Calculated properties

We ran DFT-PBE on GeSi2N4 in Pm, #6 and found that its lattice parameter a is 7.812 angstrom, its b-axis lattice constant is 2.996 angstrom, its c is 7.841 angstrom, its crystal density is 3.849 g/cm^3, its avg. NN distance r_NN is 1.763 angstrom and its angle between the a and c axes of the conventional cell is 119.6 °.
When Cd2STe in Cm, #8 (+3% biaxial strain parallel to (010), zero out-of-plane strain) is calculated with DFT (r2SCAN), the avg. NN distance r_NN is 2.671 angstrom, the shortest bond length from Cd to its first coordination sphere is 2.583 angstrom and the distance from Cd to its farthest first-shell neighbor is 2.915 angstrom.